Computed values

At the HSE06 with spin-orbit coupling level, cubic Bi₂MgTe₄ [Fd-3m, cubic] shows a calculated band gap of 0.95 eV. According to hybrid DFT (HSE06), orthorhombic MgCoSnO₄ [Imma, orthorhombic] has a calculated band gap of 3.09 eV. At the DFT (r2SCAN) level, rhombohedral LuBiMg₂O₆ [R3, rhombohedral] shows a calculated band gap of 2.06 eV. At the hybrid DFT (HSE06) level, PbBiCuO2S [P4/nmm] shows a calculated band gap of 1.27 eV. According to hybrid DFT (HSE06), trigonal W₄Si₁₁N₂₀ [P-3m1, trigonal] has a calculated band gap of 2.69 eV. According to DFT (r2SCAN), monoclinic Zr₆Sn₂C [P2₁/c, monoclinic] has a calculated band gap of 0.00 eV. According to HSE06 with spin-orbit coupling, tetragonal HgBeTe₂ [I-42d, tetragonal] has a calculated band gap of 1.59 eV. At the HSE06+D3 level, tetragonal AgIn₃P₂Se₂ [P-4m2, tetragonal] shows a calculated band gap of 1.06 eV. According to hybrid DFT (HSE06), Hg2(S3)(SO4) [P-1] has a calculated band gap of 2.25 eV. According to hybrid DFT (HSE06), W2O3(PO4)2 [P42/m] has a calculated band gap of 4.18 eV. According to DD-r2SCANH with spin-orbit coupling, LiAgZnSiO4 [Pc] has a calculated band gap of 4.51 eV. At the hybrid DFT (HSE06) level, triclinic KTl₃Zn₂B₄O₁₀ [P1, triclinic] shows a calculated band gap of 3.99 eV. According to DFT (r2SCAN), monoclinic Cu₂CdZrO₄ [P2/c, monoclinic] has a calculated band gap of 1.74 eV. According to hybrid DFT (HSE06), SrPbW2O8 [I-4] has a calculated band gap of 4.82 eV. According to hybrid DFT (HSE06), rhombohedral ordered CdTe₀.₈S₀.₂ [R3m, rhombohedral] has a calculated band gap of 1.13 eV. According to r2SCAN+rVV10, trigonal Sr₂La₂Se₅ [P-3m1, trigonal] has a calculated band gap of 2.28 eV. According to G0W0 with spin-orbit coupling, orthorhombic Ga₂SeS₂ [Cmc2₁, orthorhombic] has a calculated band gap of 2.37 eV. According to hybrid DFT (HSE06), trigonal Zr₂GeAsS₄ [P-3m1, trigonal] has a calculated band gap of 0.72 eV. According to hybrid DFT (HSE06), monoclinic LiMgInTe₃ [Cc, monoclinic] has a calculated band gap of 2.49 eV. According to hybrid DFT (HSE06), Na2CdGeO4 [I-42m] has a calculated band gap of 3.55 eV. At the r2SCAN+U level, MgVO2 [I41/amd] shows a calculated band gap of 2.06 eV. According to hybrid DFT (HSE06), trigonal ordered Rb₀.₅Na₀.₅CaI₃ [P-31m, trigonal] has a calculated band gap of 5.15 eV. According to r2SCAN+rVV10, monoclinic BiIn₃S₆ [C2/m, monoclinic] has a calculated band gap of 1.40 eV. At the DD-r2SCANH with spin-orbit coupling level, triclinic CuP₁₅ [P-1, triclinic] shows a calculated band gap of 2.22 eV.